formula, space group, theory, remark, result
KNaSb2O4, #5, r²SCAN, -, "hole effective mass along c 1.1 mₑ; b-axis hole mass mh,b 4.4 mₑ; effective mass of holes normal to the (100) plane 4.8 mₑ"
pyrochlore KOs2O6, -, r²SCAN, -, mass density 6.67 g cm⁻³
KAmSe4, P4/nbm, r2SCAN+rVV10, -, magnetization 0.43 T; electron spin polarisation at εF 80 %
Y2Zn4Ga3Al, P-4m2, r²SCAN, "metallic, and in good metals electrons carry most of the heat", bulk-to-shear modulus ratio 1.57; longitudinal wave velocity 5.11 km s⁻¹; transverse speed of sound 3.00 km s⁻¹; Debye sound velocity vD 3.32 km s⁻¹; Debye characteristic temperature 378 K; minimum lattice thermal conductivity κ_min 0.90 W/(m·K)
Zr6PtGa, #200, r²SCAN, -, CIE 1976 lightness 87; redness (a*) -1; CIE 1976 b* coordinate 11; CIELAB chroma C* 11
RbK2LiI4, #63, r2SCAN+rVV10, -, cell volume per atom 41.6 Å^3/atom
Sr4YIn5, #123, r²SCAN, -, volume-specific absorption cross-section σ_abs/V of a small sphere in H₂O (400–700 nm) 24 μm²/μm³; volume-specific absorption cross-section σ_abs/V of a small sphere in H₂O (700–1350 nm) 7.1 μm²/μm³
Ir5Ga2Si, #55, r²SCAN, -, cell volume per atom 13.8 Å^3/atom